DFT results

According to r2SCAN-D4//ωB97X-D3(BJ), the gas-phase dissociative electron attachment e⁻ + Pd(allyl)(NH2) → Pd(NH2)⁻ + allyl (remark: not checked against measurements) has a thermochemical threshold at 0 K of 1.61 eV.
According to CCSD(T)//ωB97X-D3(BJ), the I-loss channel forming SiH2Cl⁻ in DEA to gaseous SiH2ClI (remark: not checked against measurements) has a thermochemical threshold at 0 K of 1.27 eV.
At the B2GP-PLYP-D3(BJ)//ωB97X-D3(BJ) level, the electron-induced heterolysis SnCl(OH)2 → SnCl(OH)⁺ + OH⁻ in the gas phase (remark: not checked against measurements) shows a thermochemical threshold at 0 K of 9.75 eV.
According to B2GP-PLYP-D3(BJ)//ωB97X-D3(BJ), the gas-phase dissociative ionization e⁻ + MoCl4(PMe3)2 → MoCl4(PMe3)⁺ + PMe3 + 2 e⁻ (remark: not checked against measurements) has a thermochemical threshold at 0 K of 9.29 eV.
According to CCSD(T)//ωB97X-D3(BJ), the gas-phase dissociative ionization e⁻ + InCl2(NMe2) → InCl2⁺ + NMe2 + 2 e⁻ (remark: not checked against measurements) has a thermochemical threshold at 0 K of 10.60 eV.
At the PBE0-D3(BJ)//ωB97X-D3(BJ) level, the gas-phase dissociative ionization e⁻ + SiH2(OtBu) → SiH(OtBu) + H⁺ + 2 e⁻ (remark: not checked against measurements) shows a thermochemical threshold at 0 K of 16.05 eV.
At the B2GP-PLYP-D3(BJ)//ωB97X-D3(BJ) level, the gas-phase ion-pair formation e⁻ + Si(O)H(OH) → Si(O)H⁺ (rearranged) + OH⁻ + e⁻ (remark: not checked against measurements) shows a thermochemical threshold at 0 K of 9.94 eV.
At the B2GP-PLYP-D3(BJ)//ωB97X-D3(BJ) level, the gas-phase dissociative electron attachment e⁻ + ZnMe(OAc) → ZnMe + OAc⁻ (remark: not checked against measurements) shows a thermochemical threshold at 0 K of 1.35 eV.
According to PBE0-D3(BJ)//ωB97X-D3(BJ), the gas-phase electron-impact dissociative ionization e + CF2BrCF2Br → CF2BrCF2⁺ + Br + 2e (parent molecule: 1,2-dibromotetrafluoroethane) has a thermochemical threshold at 0 K of 11.51 eV.
According to PBE0-D3(BJ)//ωB97X-D3(BJ), the Br-loss channel forming NbBr2⁻ in DEA to gaseous NbBr3 (remark: not checked against measurements; a ground state's spin is unsure) has a thermochemical threshold at 0 K of 1.99 eV.
According to PBE0-D3(BJ)//ωB97X-D3(BJ), the gas-phase electron-impact dissociative ionization e + CHF2CHF2 → CHF2CF2⁺ + H + 2e (parent molecule: 1,1,2,2-tetrafluoroethane) has a thermochemical threshold at 0 K of 13.13 eV.
At the ωB97M-V//ωB97X-D3(BJ) level, the gas-phase dissociative electron attachment e⁻ + SnMe3(NHMe) → SnMe2(NHMe) + CH3⁻ (remark: not checked against measurements) shows a thermochemical threshold at 0 K of 2.80 eV.
At the PBE0-D3(BJ)//ωB97X-D3(BJ) level, dissociative electron attachment to gas-phase NOI yielding O⁻ and NI (remark: not checked against measurements) shows a thermochemical threshold at 0 K of 4.06 eV.
At the PBE0-D3(BJ)//ωB97X-D3(BJ) level, the gas-phase dissociative electron attachment e⁻ + BCl(NMe2) → BCl⁻ + NMe2 (remark: not checked against measurements) shows a thermochemical threshold at 0 K of 3.77 eV.
At the PBE0-D3(BJ)//ωB97X-D3(BJ) level, the gas-phase ion-pair formation e⁻ + FeCl2(CO)4 → FeCl(CO)4⁺ + Cl⁻ + e⁻ (remark: not checked against measurements; a ground state's spin is unsure) shows a thermochemical threshold at 0 K of 7.11 eV.
According to PBE0-D3(BJ)//ωB97X-D3(BJ), the polar dissociation of an isolated HfCl4(PH3) molecule to HfCl4⁻ and PH3⁺ by electron impact (remark: not checked against measurements) has a thermochemical threshold at 0 K of 9.05 eV.